Simulation summary

[r2SCAN] Cr3CoP4 [Pm]: E_f = -0.50 eV atom⁻¹
[r2SCAN] NbO(AsO4) [Pna21]: E_f = -2.10 eV atom⁻¹
[r2SCAN] HfNi5P2 [Immm]: E_f = -0.65 eV atom⁻¹
[r2SCAN] CaRhIn [Pnma]: E_f = -0.61 eV atom⁻¹
[r²SCAN+U] Ba4UPu3O12 [P-1]: E_f = -3.41 eV atom⁻¹
[r2SCAN] Rb2Hg(SeO3)2 [R-3m]: E_f = -1.21 eV atom⁻¹
[r2SCAN] Zr2Ni3Zn [P63/mmc]: E_f = -0.38 eV atom⁻¹
[r2SCAN] AlGe [Cm]: E_f = 0.09 eV atom⁻¹
[r²SCAN+rVV10] C12H20O2 [P21]: E_f = -0.21 eV atom⁻¹
[r2SCAN] TaZn3 [Pm-3m]: E_f = -0.11 eV atom⁻¹
[r2SCAN] LaCo2Ge2 [P4/nmm]: E_f = -0.46 eV atom⁻¹
[r²SCAN+U] TlIn2NpCl6 [C2/m]: E_f = -1.55 eV atom⁻¹
[r²SCAN+rVV10] C24H22Na2O12P4 [P-1]: E_f = -0.68 eV atom⁻¹
[r2SCAN] Ni4AlSi2 [P21/m]: E_f = -0.51 eV atom⁻¹
[r²SCAN+U] HgFeF6 [P-1]: E_f = -1.94 eV atom⁻¹
[r2SCAN] Ni6Al2B [Fm-3m]: E_f = -0.45 eV atom⁻¹
[r²SCAN+rVV10] C15H14BrNO [C2]: E_f = -0.07 eV atom⁻¹
[r2SCAN] MgS (magnesium sulphide) [P63mc]: E_f = -1.65 eV atom⁻¹; vs measured: MgS (Fm-3m): formation enthalpy -346 kJ/mol, or -1.793 eV/atom (298.15 K)
[r2SCAN] LaGaAl2 [Ama2]: E_f = -0.54 eV atom⁻¹
[r²SCAN+rVV10] TlPuTe2 [R-3m]: E_f = -1.04 eV atom⁻¹
[r²SCAN+U] Rb2Co2PaO6 [Cm]: E_f = -2.19 eV atom⁻¹
[r2SCAN] UAu2Si2 [P4/nmm]: E_f = -0.35 eV atom⁻¹
[r²SCAN+rVV10] RbTlBeBr4 [P21/m]: E_f = -1.38 eV atom⁻¹
[r2SCAN] TlReF6 [C2/m]: E_f = -2.33 eV atom⁻¹
[r²SCAN+rVV10] BaSr2SnO [P4/mmm]: E_f = -1.69 eV atom⁻¹
[r2SCAN] Zr2MnZn3 [R-3m]: E_f = -0.33 eV atom⁻¹
[r2SCAN] TiRuAs [P-62m]: E_f = -0.77 eV atom⁻¹
[r2SCAN] Sc2Mg2AgAu2Zn [P-4m2]: E_f = -0.56 eV atom⁻¹
[r2SCAN] YMgSe2 [R3m]: E_f = -1.70 eV atom⁻¹
[r2SCAN] Ta4NbCr [P4/mmm]: E_f = 0.05 eV atom⁻¹
[r2SCAN] BaSc4S6 [Cmcm]: E_f = -2.22 eV atom⁻¹
[r2SCAN] PtCu3Zn [C2/m]: E_f = -0.20 eV atom⁻¹